We ran DFT (r2SCAN) on the (112) surface plane of tetragonal Ca4Sb2Te in #122 and found that its γ_surf is 0.7 J m-2.
We ran DFT (r2SCAN) on the (101) surface plane of tetragonal TiNbIr2 in #123 and found that its γ_surf is 2.6 J m-2.
We ran DFT (r2SCAN) on the (110) surface plane of triclinic Zr3Mn2Ni4 in #2 and found that its γ_surf is 2.2 J m-2.
When the (10-1) surface plane of monoclinic Mg7Zn16GeS24 in #6 is calculated with DFT (r2SCAN), the γ_surf is 0.5 J m-2.
We ran r²SCAN+U on the (110) surface plane of orthorhombic Ni5HfO4(BO3)2 in #62 and found that its γ_surf is 1.2 J m-2.
We ran DFT (r2SCAN) on the (20-21) surface plane of hexagonal Pr2CuGa3 in #191 and found that its γ_surf is 1.1 J m-2.
We ran DFT (r2SCAN) on the (201) surface of Mg2SeS in P-4m2 and found that its γ_surf is 0.8 J m-2.
We ran DFT (LDA) on the (312) surface plane of tetragonal Ti2Si in #140 and found that its γ_surf is 2.5 J m-2.
We ran DFT (r2SCAN) on the (130) surface plane of orthorhombic Ti2Co7 in #69 and found that its γ_surf is 2.5 J m-2.
When the (21-30) surface plane of δ-WC is calculated with DFT (r2SCAN), the γ_surf is 4.1 J m-2. Experiment gives WC (P-6m2) a mean surface energy of 2.8 J/m².
We ran DFT-PBEsol on the (20-21) surface plane of hexagonal SrPd2Pt3 in #191 and found that its γ_surf is 1.6 J m-2.
We ran DFT (r2SCAN) on the (310) surface of MgIn2S4 in Fd-3m and found that its γ_surf is 0.6 J m-2.
When the (110) surface plane of tetragonal Dy5Zn3 in #140 is calculated with DFT (r2SCAN), the γ_surf is 1.3 J m-2.
We ran DFT (r2SCAN) on the (100) surface plane of tetragonal BaYCuFeO5 in #99 and found that its γ_surf is 1.3 J m-2.
We ran DFT (r2SCAN) on the (110) surface plane of orthorhombic Ca23MnHf4O32 in #65 and found that its γ_surf is 0.8 J m-2.
We ran DFT (r2SCAN) on the (110) surface plane of Heusler Fe2MnSi and found that its γ_surf is 2.3 J m-2.
We ran DFT-PBEsol on the (221) surface of Mo2IrB2 in Pnnm and found that its γ_surf is 2.7 J m-2.
When the (311) surface of ZrTi2O6 in Pbcn is calculated with DFT (r2SCAN), the γ_surf is 1.2 J m-2.
We ran DFT (r2SCAN) on the (112) surface plane of orthorhombic Ba2SiO4 in #62 and found that its γ_surf is 0.7 J m-2.
We ran DFT (r2SCAN) on the (100) surface plane of C15 CaAl2 in #227 and found that its γ_surf is 1.0 J m-2.
We ran r²SCAN+rVV10 on the (210) surface plane of orthorhombic Hg2TeS in #33 and found that its γ_surf is 0.2 J m-2.
When the (001) surface plane of triclinic Ag2CdZn3Ga2S8 in #1 is calculated with DFT (r2SCAN), the γ_surf is 0.4 J m-2.
When the (331) surface plane of cubic Y2PdIn in #225 is calculated with DFT (r2SCAN), the γ_surf is 1.0 J m-2.
When the (001) surface of CaSc2Rh3 in P4/mmm is calculated with DFT (r2SCAN), the γ_surf is 1.2 J m-2.